Relaxed structures from a DFT study of a free-standing (001) film of 6 cation layers cut from antipolar orthorhombic (Pbca) ZrO2; indexed on a 10.1 × 5.3 × 5.1 Å cell, bare, doped with 1 La for Zr and 1 interstitial H per 53 Å² cell

They can include metastable forms, forms that only their symmetry keeps from distorting, and reference structures, such as a clean host or a free molecule. Many lattices were held, and may come from another functional. Learned potentials proposed many of the starting structures, and made any amorphous part.

A film (1 H, 1 La, 48 O and 23 Zr atoms), relaxed in r2SCAN+rVV10:
73
Lattice="5.2627 0 0 0 10.0684 0 0 0 29.1" pbc="T T F"
O 4.234 0.031 7.015
O 1.603 5.088 7.012
O 1.87 1.978 7.72
O 4.503 3.139 7.718
Zr 0.014 1.374 8.165
Zr 2.646 3.745 8.161
Zr 0.435 6.111 8.242
Zr 3.068 9.074 8.243
O 1.997 7.258 8.768
O 4.628 7.927 8.77
O 3.998 5.297 9.302
O 1.368 9.888 9.305
O 3.919 0.302 9.529
O 1.285 4.812 9.524
O 0.588 2.126 10.216
O 3.221 2.988 10.212
Zr 2.407 1.212 10.735
Zr 5.038 3.902 10.734
Zr 2.544 6.254 10.674
Zr 5.177 8.933 10.679
O 0.714 7.168 11.285
O 3.348 8.013 11.294
O 4.046 0.265 11.989
O 1.416 4.853 11.976
O 3.933 5.318 11.956
O 1.306 9.862 11.961
O 2.007 2.126 12.682
O 4.635 2.992 12.693
Zr 0.231 6.233 13.223
Zr 2.88 8.959 13.238
Zr 0.2 1.201 13.266
Zr 2.819 3.918 13.263
O 2.031 7.175 13.821
O 4.669 8.015 13.822
O 3.937 0.279 14.537
O 1.283 4.845 14.501
O 4.032 5.299 14.506
O 1.415 9.882 14.513
O 0.683 2.144 15.193
O 3.297 2.983 15.235
Zr 2.486 1.19 15.82
Zr 5.112 3.901 15.777
Zr 2.475 6.278 15.753
Zr 5.142 8.938 15.776
O 0.66 7.15 16.33
O 3.291 8.057 16.295
O 1.399 4.829 16.998
O 4.055 0.263 17.112
O 3.936 5.312 17.056
O 1.304 9.894 17.059
O 2.019 2.145 17.729
O 4.641 2.934 17.803
Zr 2.827 3.952 18.228
Zr 2.879 8.916 18.273
Zr 0.251 1.188 18.411
Zr 0.233 6.137 18.367
O 2.079 7.08 18.699
O 4.651 7.941 18.771
O 1.408 4.739 19.524
O 1.377 9.689 19.538
O 4.022 5.092 19.674
O 3.953 0.245 19.766
O 0.968 2.063 20.302
Zr 2.552 6.299 20.73
Zr 5.154 8.666 20.786
O 0.55 6.763 20.979
Zr 2.285 0.733 21.064
La 0.172 4.008 21.333
O 3.263 8.159 21.284
O 3.389 2.374 21.81
H 2.915 3.22 22.033
O 2.361 4.851 22.044
O 0.906 9.831 22.088

A film (1 H, 1 La, 48 O and 23 Zr atoms), relaxed in r2SCAN+rVV10:
73
Lattice="5.2627 0 0 0 10.0684 0 0 0 29.1" pbc="T T F"
O 4.205 0.04 7.012
O 1.572 5.098 7.01
O 1.84 1.987 7.717
O 4.472 3.149 7.714
Zr 5.247 1.383 8.162
Zr 2.616 3.755 8.16
Zr 0.402 6.12 8.239
Zr 3.036 9.085 8.24
O 1.962 7.268 8.767
O 4.593 7.936 8.767
O 3.964 5.306 9.3
O 1.334 9.898 9.303
O 3.885 0.313 9.525
O 1.251 4.822 9.522
O 0.553 2.138 10.211
O 3.185 2.997 10.208
Zr 2.372 1.223 10.732
Zr 5.002 3.913 10.731
Zr 2.504 6.266 10.673
Zr 5.139 8.943 10.676
O 0.674 7.178 11.286
O 3.308 8.025 11.29
O 4.006 0.274 11.985
O 1.372 4.863 11.978
O 3.891 5.328 11.954
O 1.265 9.873 11.958
O 1.963 2.135 12.68
O 4.591 3.001 12.688
Zr 0.184 6.238 13.225
Zr 2.835 8.966 13.231
Zr 0.156 1.213 13.264
Zr 2.775 3.927 13.262
O 1.986 7.183 13.823
O 4.622 8.019 13.819
O 3.889 0.282 14.528
O 1.232 4.849 14.511
O 3.982 5.304 14.503
O 1.368 9.888 14.511
O 0.629 2.148 15.194
O 3.25 2.98 15.219
Zr 2.437 1.194 15.815
Zr 5.048 3.903 15.78
Zr 2.426 6.288 15.756
Zr 5.095 8.947 15.769
O 0.603 7.15 16.322
O 3.251 8.06 16.305
O 1.329 4.829 17.018
O 3.861 5.3 17.043
O 4.018 0.273 17.093
O 1.258 9.896 17.065
O 1.954 2.161 17.707
O 4.564 2.941 17.839
Zr 2.733 3.965 18.256
Zr 0.185 6.134 18.347
Zr 2.839 8.941 18.286
Zr 0.198 1.197 18.412
O 2.005 7.118 18.692
O 4.591 7.916 18.818
O 1.364 4.801 19.619
O 3.981 5.142 19.6
O 1.321 9.697 19.552
O 3.908 0.276 19.706
O 1.057 2.141 20.324
Zr 2.528 6.367 20.737
Zr 5.105 8.672 20.802
Zr 2.225 0.753 21.067
O 0.545 6.797 21.168
O 3.178 8.279 21.243
La 5.066 4.115 21.401
O 3.761 1.937 21.978
H 4.528 1.338 22.09
O 3.069 5.057 22.062
O 0.733 9.958 22.081

A film (1 H, 1 La, 48 O and 23 Zr atoms), relaxed in r2SCAN+rVV10:
73
Lattice="5.2627 0 0 0 10.0684 0 0 0 29.1" pbc="T T F"
O 4.227 0.017 7
O 1.594 5.071 6.997
O 1.864 1.961 7.703
O 4.495 3.124 7.701
Zr 0.008 1.359 8.149
Zr 2.639 3.728 8.146
Zr 0.428 6.096 8.226
Zr 3.06 9.061 8.228
O 1.989 7.244 8.751
O 4.619 7.913 8.756
O 3.989 5.281 9.286
O 1.36 9.873 9.292
O 3.91 0.288 9.515
O 1.276 4.798 9.509
O 0.579 2.112 10.198
O 3.212 2.971 10.196
Zr 2.397 1.197 10.72
Zr 5.028 3.887 10.718
Zr 2.535 6.241 10.658
Zr 5.166 8.919 10.666
O 0.703 7.155 11.268
O 3.338 8.001 11.281
O 3.922 5.304 11.938
O 1.293 9.849 11.949
O 4.034 0.254 11.977
O 1.404 4.841 11.961
O 1.991 2.113 12.666
O 4.62 2.979 12.679
Zr 2.803 3.905 13.248
Zr 0.216 6.223 13.205
Zr 2.869 8.952 13.225
Zr 0.187 1.19 13.256
O 2.017 7.168 13.805
O 4.653 8.003 13.813
O 3.922 0.27 14.529
O 1.265 4.836 14.488
O 4.014 5.287 14.481
O 1.402 9.872 14.505
O 0.665 2.132 15.183
O 3.277 2.969 15.217
Zr 2.464 6.276 15.73
Zr 2.466 1.179 15.816
Zr 5.087 3.889 15.759
Zr 5.125 8.935 15.77
O 0.645 7.142 16.314
O 3.282 8.046 16.296
O 1.376 4.819 16.989
O 3.911 5.301 17.017
O 4.035 0.254 17.104
O 1.285 9.886 17.057
O 1.993 2.142 17.727
O 4.608 2.932 17.792
Zr 2.793 3.954 18.214
Zr 0.23 6.128 18.326
Zr 2.865 8.918 18.282
Zr 0.219 1.189 18.417
O 2.049 7.088 18.692
O 4.63 7.906 18.796
O 1.338 9.674 19.533
O 1.414 4.746 19.575
O 4.031 5.121 19.582
O 3.915 0.245 19.749
O 0.899 2.06 20.305
Zr 2.571 6.319 20.731
Zr 5.149 8.636 20.801
Zr 2.225 0.736 21.046
O 0.579 6.738 21.116
La 5.193 4.06 21.311
O 3.242 8.19 21.256
O 3.361 2.335 21.82
O 2.987 4.942 22.042
H 2.934 3.18 22.103
O 0.873 9.824 22.09

A film (1 H, 1 La, 48 O and 23 Zr atoms), relaxed in r2SCAN+rVV10:
73
Lattice="5.2627 0 0 0 10.0684 0 0 0 29.4" pbc="T T F"
O 1.604 4.94 7.004
O 4.223 9.944 6.987
O 1.861 1.828 7.688
O 4.497 2.99 7.688
Zr 0.006 1.22 8.136
Zr 2.644 3.587 8.144
Zr 0.433 5.954 8.235
Zr 3.059 8.916 8.214
O 4.624 7.766 8.735
O 1.985 7.101 8.781
O 3.998 5.142 9.303
O 1.36 9.734 9.262
O 3.91 0.14 9.496
O 1.285 4.655 9.524
O 0.584 1.971 10.183
O 3.215 2.83 10.178
Zr 5.18 8.759 10.637
Zr 2.401 1.057 10.702
Zr 5.028 3.745 10.721
Zr 2.534 6.072 10.682
O 0.722 7.017 11.315
O 3.356 7.835 11.266
O 4.043 0.082 11.942
O 1.301 9.7 11.91
O 1.404 4.681 12.003
O 3.932 5.161 11.966
O 4.617 2.817 12.629
O 2.003 1.954 12.663
Zr 0.178 1.036 13.218
Zr 2.856 8.76 13.172
Zr 2.836 3.749 13.275
Zr 0.25 6.054 13.259
O 2.039 7.005 13.849
O 4.62 7.8 13.869
O 3.91 0.055 14.472
O 4.058 5.131 14.527
O 1.379 9.685 14.451
O 1.317 4.679 14.586
O 0.635 1.978 15.118
O 3.325 2.787 15.137
Zr 2.444 1.023 15.668
Zr 5.106 3.765 15.83
Zr 2.478 6.085 15.833
Zr 5.098 8.763 15.755
O 0.752 7.055 16.32
O 3.424 7.765 16.641
O 4.02 0.157 17.016
O 1.298 9.672 17.019
O 3.829 5.056 17.053
O 1.355 4.686 17.227
O 1.96 1.948 17.465
O 4.594 2.793 17.692
Zr 0.227 1.057 18.219
Zr 2.78 3.599 18.263
Zr 2.864 9.042 18.421
La 5.222 6.285 18.527
O 4.7 8.454 19.087
O 2.218 7.248 19.231
O 1.436 0.011 19.61
O 3.997 0.803 19.711
O 3.674 4.748 19.812
O 1.608 2.786 19.873
H 1.435 4.326 20.597
O 0.986 5.144 20.939
Zr 5.101 9.404 21.005
Zr 2.385 1.365 21.059
Zr 2.329 7.117 21.27
O 3.157 8.991 21.49
Zr 4.364 4.408 21.609
O 0.547 7.686 21.718
O 0.786 0.749 22.04
O 3.553 2.689 22.04
O 3.412 5.863 22.413

A film (1 H, 1 La, 48 O and 23 Zr atoms), relaxed in r2SCAN+rVV10:
73
Lattice="5.2627 0 0 0 10.0684 0 0 0 29.2" pbc="T T F"
O 1.573 5.016 7.028
O 4.198 10.015 7.02
O 1.833 1.901 7.712
O 4.467 3.063 7.712
Zr 5.243 1.296 8.165
Zr 2.615 3.663 8.169
Zr 3.032 8.992 8.249
Zr 0.402 6.03 8.259
O 1.953 7.178 8.807
O 4.592 7.842 8.776
O 3.965 5.218 9.324
O 1.331 9.808 9.303
O 3.882 0.218 9.531
O 1.253 4.733 9.546
O 0.552 2.05 10.203
O 3.183 2.905 10.2
Zr 2.368 1.133 10.731
Zr 4.996 3.823 10.741
Zr 2.494 6.157 10.706
Zr 5.141 8.841 10.68
O 0.681 7.098 11.347
O 3.315 7.918 11.306
O 4.005 0.162 11.988
O 1.362 4.767 12.019
O 3.891 5.239 11.985
O 1.261 9.779 11.957
O 1.955 2.042 12.663
O 4.579 2.894 12.65
Zr 2.814 8.849 13.215
Zr 0.151 1.132 13.251
Zr 2.79 3.823 13.285
Zr 0.198 6.126 13.285
O 1.984 7.09 13.884
O 4.564 7.878 13.922
O 3.864 0.157 14.526
O 4.005 5.194 14.549
O 1.359 9.778 14.516
O 1.261 4.736 14.589
O 3.246 2.858 15.146
O 0.594 2.035 15.152
Zr 2.4 1.14 15.805
Zr 2.42 6.076 15.824
Zr 5.069 8.938 15.751
Zr 5.021 3.778 15.906
O 0.797 7.237 16.34
O 3.574 7.699 16.801
O 3.942 0.109 17.1
O 3.786 5.18 17.069
O 1.218 9.715 17.116
O 1.151 4.906 17.151
O 1.899 1.986 17.583
O 4.544 2.764 17.672
Zr 5.143 6.459 18.069
Zr 0.168 1.147 18.376
Zr 2.799 8.927 18.412
La 2.555 3.827 18.718
O 1.77 7.025 19.04
O 4.632 4.978 19.499
O 4.249 7.77 19.464
O 3.885 0.354 19.69
O 1.329 9.759 19.678
O 0.985 2.311 20.072
Zr 2.303 1.056 21.017
O 1.676 4.824 21.118
Zr 2.637 6.923 21.055
Zr 4.922 4.219 21.239
Zr 5.169 9.043 21.161
O 3.465 2.794 21.257
H 2.31 4.179 21.502
O 0.895 7.454 21.733
O 3.268 8.799 21.721
O 3.92 5.662 22.05
O 0.85 0.425 22.18

A film (1 H, 1 La, 48 O and 23 Zr atoms), relaxed in r2SCAN+rVV10:
73
Lattice="5.2627 0 0 0 10.0684 0 0 0 29.1" pbc="T T F"
O 4.207 0.041 7.009
O 1.566 5.106 6.994
O 1.838 1.99 7.695
O 4.467 3.153 7.692
Zr 2.613 3.759 8.142
Zr 5.248 1.393 8.151
Zr 0.402 6.13 8.225
Zr 3.036 9.093 8.238
O 1.964 7.28 8.748
O 4.586 7.945 8.784
O 3.963 5.313 9.278
O 1.336 9.904 9.307
O 3.887 0.321 9.53
O 1.252 4.835 9.505
O 0.553 2.148 10.184
O 3.185 3.003 10.183
Zr 2.367 1.232 10.724
Zr 5.003 3.921 10.71
Zr 2.513 6.284 10.652
Zr 5.127 8.969 10.689
O 0.682 7.201 11.267
O 3.316 8.025 11.33
O 3.893 5.34 11.93
O 3.994 0.29 12.012
O 1.377 4.892 11.957
O 1.264 9.882 11.969
O 1.951 2.16 12.634
O 4.589 3.014 12.65
Zr 2.781 3.925 13.231
Zr 0.177 6.285 13.175
Zr 0.166 1.232 13.27
Zr 2.838 9.002 13.278
O 1.935 7.245 13.869
O 4.627 8.042 13.861
O 1.231 4.913 14.484
O 3.99 5.353 14.482
O 1.375 9.926 14.537
O 3.905 0.332 14.599
O 0.627 2.208 15.123
O 3.228 3.034 15.151
Zr 2.446 6.215 15.698
Zr 5.045 3.924 15.76
Zr 5.041 9.065 15.835
Zr 2.391 1.268 15.901
O 3.379 7.942 16.246
O 0.972 7.452 16.839
O 1.323 4.958 17.032
O 3.853 5.465 17.075
O 1.128 9.984 17.056
O 3.743 0.14 17.207
O 1.96 2.294 17.647
O 4.585 3.14 17.582
Zr 2.472 8.645 18.056
Zr 2.817 3.951 18.269
Zr 0.171 6.158 18.405
La 5.2 1.297 18.75
O 4.291 7.948 18.896
O 1.39 4.707 19.616
O 1.516 7.311 19.6
O 1.688 9.945 19.559
O 4.099 5.227 19.686
O 3.457 2.637 20.037
O 4.207 0.082 20.758
H 3.072 3.155 20.78
Zr 5.257 8.456 20.87
Zr 2.316 0.682 21.228
O 0.987 2.262 21.184
Zr 0.044 4.089 21.18
Zr 2.676 5.966 21.151
O 3.868 7.422 21.749
O 3.517 4.36 22.028
O 0.937 5.611 22.042
O 1.351 9.31 22.106

A film (1 H, 1 La, 48 O and 23 Zr atoms), relaxed in r2SCAN+rVV10:
73
Lattice="5.2627 0 0 0 10.0684 0 0 0 29.3" pbc="T T F"
O 1.653 4.606 7.001
O 4.39 9.81 7.176
O 4.55 2.887 7.749
O 1.988 1.539 7.788
O 1.708 7.364 8.024
Zr 0.549 5.793 8.052
Zr 0.067 1.143 8.298
Zr 2.699 3.392 8.274
Zr 2.897 9.077 8.251
O 4.086 5.101 9.141
O 4.032 7.722 9.258
O 1.444 4.81 9.547
O 1.317 9.741 9.524
O 3.883 0.199 9.669
O 0.651 2.084 10.23
O 3.263 2.784 10.252
Zr 2.816 6.4 10.463
Zr 5.041 3.858 10.677
Zr 5.088 8.893 10.831
O 0.993 7.158 10.943
Zr 2.387 1.102 10.954
O 3.651 5.076 11.81
O 3.614 7.769 11.801
O 1.098 4.439 12.141
O 4.002 0.221 12.177
O 1.268 9.699 12.182
O 1.935 1.994 12.859
O 4.543 2.849 12.886
H 0.034 3.482 12.989
La 0.065 6.36 13.22
Zr 2.622 3.866 13.466
Zr 0.172 0.978 13.572
Zr 2.862 8.969 13.57
O 2.142 7.202 14.117
O 4.702 8.308 14.189
O 1.232 4.781 14.744
O 3.877 5.173 14.656
O 3.849 0.378 14.835
O 1.394 9.884 14.823
O 0.604 2.153 15.366
O 3.204 2.943 15.421
Zr 4.987 3.91 16.002
Zr 2.418 6.209 15.964
Zr 2.377 1.236 16.111
Zr 5.039 8.942 16.127
O 0.626 7.148 16.599
O 3.242 8.009 16.647
O 3.84 5.3 17.249
O 1.302 4.82 17.302
O 3.915 0.291 17.389
O 1.186 9.909 17.354
O 1.856 2.161 18.012
O 4.502 2.963 17.952
Zr 0.198 6.231 18.532
Zr 2.697 3.916 18.582
Zr 2.821 8.923 18.589
Zr 0.043 1.23 18.654
O 2.001 7.152 19.101
O 4.657 8.018 19.074
O 3.941 5.333 19.738
O 1.314 9.847 19.794
O 3.866 0.247 20.032
O 1.224 4.841 19.962
O 3.24 2.881 20.483
O 0.599 2.218 20.556
Zr 4.787 4.031 21.032
Zr 2.163 1.066 21.076
Zr 2.568 6.387 21.125
Zr 5.219 8.756 21.142
O 0.722 6.986 21.601
O 3.359 8.145 21.567
O 0.999 0.031 22.299
O 3.613 5.038 22.264

A film (1 H, 1 La, 48 O and 23 Zr atoms), relaxed in r2SCAN+rVV10:
73
Lattice="5.2627 0 0 0 10.0684 0 0 0 29.2" pbc="T T F"
O 4.175 0.311 6.992
O 1.774 5.252 7.06
O 1.866 2.14 7.669
O 4.582 3.406 7.685
Zr 0.02 1.563 8.171
Zr 2.698 3.841 8.21
Zr 0.347 6.019 8.174
Zr 3.125 9.235 8.162
O 4.526 7.82 8.258
O 1.631 7.379 9.078
O 1.389 10.02 9.083
O 3.997 5.355 9.407
O 4.013 0.257 9.56
O 1.269 4.847 9.574
O 0.534 2.243 10.15
O 3.22 3.008 10.197
Zr 0.236 8.576 10.277
Zr 2.267 1.286 10.724
Zr 2.529 6.186 10.755
Zr 5.023 3.961 10.875
O 3.651 7.948 10.91
H 4.519 0.564 11.306
O 0.995 7.273 11.638
O 0.996 9.955 11.703
O 3.869 0.645 12.022
O 1.383 4.804 12.078
O 3.907 5.378 12.086
O 1.884 2.134 12.704
O 4.597 3.055 12.772
La 2.736 8.755 13.138
Zr 2.78 3.872 13.431
Zr 0.116 1.251 13.498
Zr 0.243 6.098 13.479
O 4.776 7.862 14.033
O 2.045 6.856 14.111
O 1.295 9.904 14.603
O 3.919 0.222 14.657
O 1.245 4.65 14.725
O 4.014 5.179 14.7
O 0.648 2.103 15.344
O 3.285 2.833 15.272
Zr 2.434 1.073 15.931
Zr 5.094 8.847 15.878
Zr 5.026 3.825 16.011
Zr 2.451 6.13 15.999
O 3.297 7.921 16.52
O 0.651 7.054 16.563
O 3.985 0.179 17.217
O 1.252 9.773 17.171
O 1.334 4.71 17.284
O 3.863 5.173 17.256
O 1.928 2.032 17.879
O 4.536 2.845 17.904
Zr 2.879 8.831 18.449
Zr 0.116 1.095 18.499
Zr 0.247 6.147 18.5
Zr 2.723 3.773 18.559
O 2.073 7.053 18.999
O 4.683 7.913 19.016
O 3.997 5.221 19.698
O 1.36 9.734 19.656
O 3.908 0.157 19.877
O 1.286 4.75 19.936
O 0.66 2.119 20.399
O 3.284 2.781 20.457
Zr 2.211 0.966 20.945
Zr 4.847 3.933 20.982
Zr 5.256 8.677 21.04
Zr 2.641 6.309 21.055
O 0.781 6.916 21.484
O 3.409 8.078 21.515
O 3.683 4.964 22.208
O 1.038 10.028 22.178

A film (1 H, 1 La, 48 O and 23 Zr atoms), relaxed in r2SCAN+rVV10:
73
Lattice="5.2627 0 0 0 10.0684 0 0 0 29.2" pbc="T T F"
O 4.225 0.051 7.016
O 1.581 5.113 6.983
O 1.854 2 7.68
O 4.482 3.161 7.71
Zr 2.623 3.769 8.139
Zr 0.008 1.401 8.155
Zr 0.415 6.144 8.207
Zr 3.05 9.114 8.248
O 1.975 7.297 8.733
O 4.599 7.959 8.794
O 3.975 5.327 9.253
O 1.352 9.922 9.314
O 3.9 0.345 9.539
O 1.263 4.857 9.49
O 0.578 2.164 10.179
O 3.186 3.028 10.202
Zr 2.537 6.304 10.63
Zr 2.381 1.246 10.746
Zr 5.018 3.932 10.695
Zr 5.142 8.984 10.692
O 0.722 7.236 11.282
O 3.335 8.04 11.32
O 1.394 4.909 11.93
O 3.926 5.367 11.902
O 4.004 0.3 12.026
O 1.275 9.897 11.971
O 4.605 3.016 12.631
O 1.96 2.152 12.68
Zr 2.808 3.949 13.169
Zr 0.223 6.287 13.179
Zr 0.164 1.211 13.312
Zr 2.826 8.993 13.271
O 1.981 7.228 13.904
O 4.611 7.993 13.874
O 1.227 4.895 14.474
O 4.014 5.437 14.454
O 1.325 9.844 14.534
O 3.95 0.18 14.604
O 3.192 3.27 15.084
O 0.463 2.209 15.158
Zr 5.016 3.979 15.703
Zr 2.467 6.139 15.736
Zr 5.111 8.872 15.774
La 2.52 1.363 16.038
O 0.662 7.035 16.417
O 3.336 7.913 16.452
H 2.152 8.805 16.521
O 1.357 4.693 17.099
O 3.881 5.264 17.109
O 1.525 9.391 17.083
O 4.263 0.079 17.47
O 4.275 2.775 17.528
O 1.621 2.116 18.266
Zr 0.239 6.13 18.307
Zr 2.758 3.875 18.431
Zr 2.953 8.834 18.588
Zr 5.062 1.427 18.856
O 2.018 7.089 19.026
O 4.69 7.819 19.053
O 3.998 5.223 19.606
O 1.263 9.824 19.649
O 1.281 4.717 19.773
O 3.877 0.056 20.123
O 3.679 2.674 20.073
O 0.779 2.255 20.969
Zr 4.929 4.03 20.993
Zr 2.567 6.207 20.983
Zr 5.252 8.479 21.018
Zr 2.135 0.829 21.081
O 0.685 6.646 21.523
O 3.392 7.928 21.507
O 3.499 4.793 22.115
O 1.073 9.737 22.217

A film (1 H, 1 La, 48 O and 23 Zr atoms), relaxed in r2SCAN+rVV10:
73
Lattice="5.2627 0 0 0 10.0684 0 0 0 29.2" pbc="T T F"
O 1.602 5.054 6.995
O 4.25 10.061 7.023
O 1.878 1.941 7.684
O 4.504 3.103 7.718
Zr 2.644 3.709 8.148
Zr 0.031 1.343 8.16
Zr 0.441 6.09 8.219
Zr 3.078 9.056 8.257
O 2.005 7.241 8.741
O 4.63 7.904 8.803
O 4.003 5.272 9.264
O 1.381 9.865 9.325
O 3.929 0.289 9.546
O 1.292 4.803 9.503
O 0.608 2.11 10.184
O 3.216 2.97 10.203
Zr 2.568 6.251 10.64
Zr 5.043 3.875 10.7
Zr 5.175 8.93 10.703
Zr 2.411 1.19 10.753
O 0.755 7.181 11.294
O 3.363 7.994 11.322
O 1.43 4.853 11.946
O 3.959 5.316 11.916
O 4.042 0.255 12.03
O 1.307 9.846 11.986
O 4.644 2.972 12.638
O 1.999 2.106 12.682
Zr 2.845 3.897 13.202
Zr 0.268 6.206 13.187
Zr 0.203 1.181 13.323
Zr 2.865 8.958 13.271
O 2.012 7.197 13.927
O 4.65 7.929 13.857
O 1.284 4.852 14.5
O 4.054 5.38 14.474
O 1.382 9.81 14.545
O 4.005 0.127 14.599
O 3.254 3.177 15.092
O 0.523 2.17 15.167
Zr 5.059 3.934 15.722
Zr 5.186 8.782 15.705
Zr 2.521 6.156 15.767
La 2.564 1.277 16.064
O 0.707 6.976 16.429
O 3.42 7.895 16.496
O 1.397 4.653 17.114
O 3.921 5.228 17.122
O 1.436 9.385 17.178
O 4.309 0.077 17.493
O 4.311 2.761 17.564
H 0.79 9.461 17.898
O 1.656 2.085 18.291
Zr 0.283 6.069 18.326
Zr 2.778 3.849 18.447
Zr 3.042 8.741 18.472
Zr 5.071 1.455 18.92
O 2.088 7.022 19.002
O 4.774 7.789 19.051
O 4.039 5.186 19.627
O 1.296 9.775 19.638
O 1.31 4.679 19.796
O 3.92 0.014 20.112
O 3.674 2.653 20.123
O 0.779 2.213 20.938
Zr 2.185 0.803 21.031
Zr 4.958 4.013 21.026
Zr 2.613 6.2 20.991
Zr 0.027 8.477 21.03
O 0.731 6.637 21.515
O 3.444 7.9 21.533
O 3.536 4.786 22.14
O 1.136 9.73 22.205
